DFT results

C$_{15}$H$_{10}$ClNO (P$\bar{1}$) by r2SCAN+rVV10 => B/G 1.86, longitudinal speed of sound 3.91 km/s, shear wave velocity 2.18 km/s, v$_{m}$ 2.43 km/s, Debye temperature T$_{D}$ 336 K, lower limit of lattice thermal conductivity 0.99 W/mK
Ba2InO4 (I4/mmm) by r2SCAN => 2p-projected electron count per O site in the occupied bands 5.1, centre of gravity of the occupied O 2p states with respect to the Fermi energy -1.29 eV